Compound & Symmetry & Case & Method & Remark & Result \\
\hline
bare β-Si3N4 (0001) surface & - & surface Si atom (bonded to 3 N, and to S of the adsorbate; 0.3 Å below the adsorbate-free surface's top heavy atom) beside intact adsorbed EtSH, at a coverage of 0.67/nm² & HSE06 ΔSCF on r2SCAN+rVV10 geometries & its lab check passed, but had no case like this; the surface is metastable, as it has a lower form; at best metastable, as a reacted form is lower & E_B(Si 2p3/2) (adsorbate-free surface E_vac = 0, calibrated to one experimental line) 106.93 eV; Si 2p3/2 BE shift from the substrate signal 0.12 eV \\
CH3CHCH* → CH3CCH* + H* on Rh(211) & - & - & harmonic transition-state theory on r2SCAN+rVV10//rev-vdW-DF2 & the same calculation in rev-vdW-DF2 missed its lab check on barriers; the slab's lower magnetic state isn't used & log₁₀ of the forward rate constant k_f (s⁻¹) at 200 °C 11.4; log₁₀ of the forward rate constant k_f (s⁻¹) at 300 °C 11.6; log₁₀ of the forward rate constant k_f (s⁻¹) at 400 °C 11.8; 300 °C reverse rate constant per site at unit coverages, log10(k/s⁻¹) 4.7 \\
methylated a-SiO2 representing SiOCH, with surface densities of 2.8 nm⁻² for Si-CH3 and 1.4 nm⁻² for OH & - & reaction O-[C3H9Si]* + Ru(EtCp)(dmpd) → O-Ru(EtCp)* + [C3H9Si]dmpd (Ru(EtCp)(dmpd) = (2,4-dimethylpentadienyl)(ethylcyclopentadienyl)ruthenium) at a full inhibitor layer of (dimethylamino)trimethylsilane (bound by SiMe3(NMe2) + H* → SiC3H9* + C2H7N; 0.7 per nm²), 1.45 nm² supercell & optB88-vdW//r2SCAN+rVV10 & not checked against measurements; one patch of a glass that a learned potential made; the slab may have a lower form & apparent activation energy relative to the separated reactants 2.23 eV; activation barrier from the adsorbed state 3.15 eV; energy change of reaction from isolated reactants to adsorbed products 0.90 eV; overall energy change of reaction from isolated reactants to isolated products 2.70 eV \\
a free-standing (111) film of 5 cation layers cut from polar orthorhombic (Pca21) HfO2 & - & polar axis c, at -1.5% biaxial strain, bare & r2SCAN+rVV10 & not checked against measurements; includes the effect of the field from its faces' net charge & slab excess energy over the equally strained bulk, divided by the combined area of both faces 1.709 J/m^2; E − E_bulk(monoclinic P21/c, unstrained) 530.4 meV per cation \\
the third transition state in the aqueous cleavage of the Si-O bond of SiF3-OSiH3 (a cluster model of SiO2) by HF with H3O⁺ & - & 3 further explicit waters, etchant at 1 mol/L, its parts already together, associative path; at this point: Si-O breaks & B3LYP-D4/C-PCM & - & internuclear distance of the scissile Si–O bond to the leaving group 2.409 angstrom; magnitude of the imaginary frequency ν‡ 88 cm-1 \\
Si(111) with hydrogen termination & - & reaction SnCl4(g) + H* → SnCl3* + HCl(g) (exchange with a surface group; the two bonds swap partners) at a surface Si atom, 1.15 nm² supercell & r2SCAN+rVV10 & its k-points omit Γ, so the gap may be too wide & theoretical HOMO–LUMO gap of the thin slab before reaction (including surface states) 1.26 eV \\
ScAl7N8 & Cm & interstitial Cl, an ordered alloy & HSE06 & a lower state may be missing; not converged with the cell's size; the host's gap may be too narrow; this method missed its lab check & (0/-) acceptor level above the valence band 2.89 eV; (0/-) acceptor level below the conduction band 2.49 eV \\
zinc-blende GaAs & F-43m & Ba on Ga's site, charge -1, Ba relaxed off the site & PBEsol & its small supercell probably lowers the symmetry; from a small supercell, whose images affect the defect strongly; rough, as an atom is too loosely held to be harmonic & on-site IFC of Ba (softest axis) 3.7 eV/Å²; intermediate principal value of the onsite force-constant tensor Φ_ii of the barium atom 3.9 eV/Å²; on-site force constant of Ba along the stiffest direction 10.5 eV/Å² \\
interstitial O in amorphous In-Ga-Zn oxide (In:Ga:Zn = 2:1:1) & - & at a site where it rests at charge 0 as a peroxide ion, with O bonded to Ga at 2.05 Å, In at 2.49 Å, In at 2.60 Å, and O bonded to In at 2.15 Å, In at 2.21 Å & HSE06 (relaxed in HSE06) & a learned potential made the glass; not checked against measurements, and a related check on crystals missed; one site in one model; includes a lasting rearrangement of the glass & (0/-) acceptor level below the conduction band 0.07 eV; (0/2-) transition level above the valence band 1.63 eV; (0/-) acceptor level above the valence band 2.35 eV \\
bare Cu(111) & - & reaction MoCp2H2 → MoH2(C5H5)* + C5H5* (MoCp2H2 = bis(cyclopentadienyl)dihydridomolybdenum), 0.88 nm² cell & rev-vdW-DF2//r2SCAN+rVV10 & r2SCAN+rVV10 missed its lab check on barriers; a higher saddle may lie on the way; the saddle covers only part of the step & activation barrier from the adsorbed state 1.09 eV; apparent activation energy relative to the separated reactants 0.00 eV \\
antipolar orthorhombic (Pbca) Hf0.5Zr0.5O2 with Ce on 6.25% of the cation sites & - & clamped to the polar phase's (001) plane at +1% biaxial strain, in its own lowest orientation, one quasi-random Hf15Zr15Ce2O64 cell & PBEsol & not checked against measurements & relative energy (polar Pca2_1 film = 0) -11.5 meV per formula unit \\
reaction Ti(N(CH3)2)2Cl2* + H* → Ti(N(CH3)2)Cl2* + HN(CH3)2* on Si-terminated C54-TiSi2(111) & - & - & optB88-vdW//rev-vdW-DF2 & the same calculation in rev-vdW-DF2 missed its lab check & activation barrier with respect to the separately adsorbed reactants 1.30 eV \\